We ran PET-OMAD-S+D3(BJ) (machine-learned potential) on the (110) surface of chalcopyrite CuGaSe2 (I-42d) (11.9 Å film) and found that its surface energy is 0.67 J/m².
We ran DFT (PBEsol) on a (110) slab of Ge2Si2VW (P4/mmm) (t_film = 4.6 Å) and found that its density of states within about 0.2 eV of the Fermi level is 0.768 states/eV per atom.
When a (100) slab of ordered In0.5Al0.5N (Pna21) (t_film = 5.7 Å) is calculated with DFT (PBEsol), the surface energy is 1.65 J/m².
We ran DFT (PBE) on a neutral O monovacancy (VO) (site 2 of 2) in AlGaO3 (R32) (pure-element reservoirs, 40-atom supercell) and found that its formation energy is 4.70 eV.
When a neutral Zn monovacancy (VZn) in zinc silicon nitride (ZnSiN2) (R3m) (calculated in a cell of 28 atoms) is calculated with DFT (PBE) (remark: doubtful: the moment doesn't fit the electron count, so bands are partly filled on this k-mesh), the net spin moment of the cell is 1.134 μB and the largest spin moment on one atom is 0.194 μB.
When a Sb atom occupying a Te lattice site (SbTe) (site 2 of 4) in MoSe2Te2W (P3m1) (25% Sb-doped) is calculated with rev-vdW-DF2, the lattice constant a is 3.381 Å, the lattice constant c is 27.44 Å, the mean distance from the doped site to its 3 nearest neighbours is 2.865 Å and the change in volume per atom is -1.177 %.
When Ag2KSbTe4 (I-42m) is calculated with DFT (PBEsol), the formation energy is -0.15 eV per atom.
When an As atom occupying a Te lattice site (AsTe) (next to 1 Hf and 2 Ti) in HfSe2Te2Ti (Pm) (1 out of 8) is calculated with r²SCAN+D3(BJ), the density of states within about 0.4 eV of the Fermi level is 0.225 states/eV per atom.
When a neutral Ni monovacancy (VNi) in B20 nickel monosilicide (calculated in a cell of 32 atoms) is calculated with r2SCAN meta-GGA, the density of states within about 0.4 eV of the Fermi level is 0.343 states/eV per atom.
We ran DFT (PBEsol) on a (10-10) slab of LiMg2 (P-3m1) (t_film = 10.9 Å) and found that its mean distance to the nearest neighbour is 3.048 Å, its distance between the film's outermost nuclei is 9.003 Å and its shortest distance between two atoms is 2.993 Å.
When the (110) surface of B2 CaCd (Pm-3m) (8.0 Å film) is calculated with DFT (PBEsol) (remark: doubtful), the density of states within about 0.2 eV of the Fermi level is 0.801 states/eV per atom.
When a (110) slab of cubic tripotassium antimonide (t_film = 11.6 Å) is calculated with DFT-LDA, the ionization energy is 2.89 eV. In experiments on K3Sb (phase not stated), the ionisation energy is 2.6 eV (film, photoelectric threshold energy, photoemission threshold).
When a (11-20) slab of copper chromium disulfide (CuCrS2) (R3m) (t_film = 3.5 Å) is calculated with DFT-LDA, the work function is 4.88 eV.
When Ba2Cl3F (Pmc21) is calculated with RPBE+D3 (remark: doubtful: it includes the strain energy of another functional's geometry), the formation energy is -2.93 eV per atom.
When BeZr (C2/m) is calculated with DFT (PBE), the mean distance from Be to its 12 nearest neighbours is 2.881 Å and the mean distance from Zr to its 12 nearest neighbours is 2.930 Å.
When Ag2HgSr (Cmcm) is calculated with PET-OMAD-S (machine-learned potential), the shear modulus (Hill average) is 15.34 GPa and the Young's modulus (Hill average) is 41.98 GPa.
We ran DFT-LDA on an Al atom occupying a Cd lattice site (AlCd) in CdPbTe2 (R-3m) (14.3% Al-doped) and found that its density of states within about 0.4 eV of the Fermi level is 0.190 states/eV per atom.
We ran MACE-MPA-0+D3(BJ) (machine-learned potential) on CeOS (P3m1) and found that its volume is 19.6 Å³ per atom.
We ran DFT (PBE) on a neutral Ga-on-Al antisite (GaAl) (site 1 of 3) in Al3Ga2InN6 (Cm) (calculated in a cell of 36 atoms) and found that its mean outward shift of the defect site's first shell of neighbours is 0.053 Å and its largest shift of a host atom is 0.059 Å.
We ran MACE-MPA-0+D3(BJ) (machine-learned potential) on a (100) slab of MgO2Sn (P4/nmm) (t_film = 6.2 Å) and found that its surface energy is 1.03 J/m².
When a Mn atom occupying a Ru lattice site (MnRu) in Al4CuRu (P4/nmm) (1 out of 4) is calculated with AM05 (remark: doubtful), the net spin moment of the cell is 2.724 μB.
We ran DFT (PBE) on a Bi atom occupying a Sb lattice site (BiSb) in AgLi2Sb (Cmcm) (1 out of 8) and found that its theoretical gap between filled and empty levels is 0.199 eV and its theoretical widest gap near the Fermi level is 0.207 eV.
When orthorhombic tungsten diphosphide is calculated with DFT (PBEsol) (remark: doubtful: it includes the strain energy of another functional's geometry), the formation energy is -0.47 eV per atom.
We ran DFT (PBE) on InSb7 (Im-3m) and found that its density is 7.355 g/cm³, its mean distance to the nearest neighbour is 3.285 Å, its lattice constant a is 7.587 Å, its mean distance from In to its 10 nearest neighbours is 3.387 Å and its mean distance from Sb to its 10 nearest neighbours is 3.387 Å.